First-principles data

Crystal & Symmetry & Functional & Result \\
\hline
nickel vanadium telluride (Ni$_3$VTe$_4$) & P$\bar{4}$3m, No. 215 & r²SCAN & tellurium 5p occupation number per atom 4.3; E$_F$-referenced center of mass of the occupied Te 5p partial DOS -3.41 eV \\
strontium zinc titanium oxide (SrZnTi$_2$O$_6$) & C2/c, No. 15 & HSE & calculated min. direct gap 5.04 eV; calculated band gap including spin-orbit coupling 5.02 eV \\
WNiRh2 & Pmmn & r²SCAN & ε″ (interband, 0.5 eV) 72; ε″ (interband, 0.75 eV) 57; ε″ (interband, 1 eV) 53; ε″ (interband, 1.25 eV) 42; ε″ (interband, 1.5 eV) 35; ε″ (interband, 2 eV) 38 \\
C$_{14}$H$_{10}$Br$_2$Cu$_2$N$_4$ & P2$_1$/c, No. 14 & r²SCAN+rVV10 shifted to the HSE06 gap & zero-frequency electronic refractive index 2.17; optical permittivity ε$_{opt}$ 4.70; index of refraction n for 589 nm light 2.91; Δn(λ → ∞) 0.606; optical anisotropy Δn (589 nm) 1.423; photon energy hν at the 1 per micron onset of direct absorption 1.90 eV \\